MoN2 in P6_3/mmc | PET-OMAD-S (machine-learned potential) | volume per atom: 9 Å^3/atom
Y2ScSi6 in P6/mmm | LAK | volume per atom: 18 Å^3/atom